We ran r2SCAN+rVV10 on C12H11NO3 (space group P-1) and found that its mean electron effective mass is 6.40 electron masses.